Computed values

r2SCAN on r2SCAN+rVV10 geometries gives a surface N atom (bonded to 5 Ti, and to Si of the adsorbate; 0.3 Å above the adsorbate-free surface's top heavy atom) beside intact adsorbed SiMeCl3 on pristine TiN(100) (adsorbate coverage of 0.86 per nm²) (remark: at best metastable, as a reacted form is lower) a net Bader charge of the nitrogen atom in the ground state of -2.07 e and a Q_Bader of N (final state, incl. core-hole charge) of -1.65 e.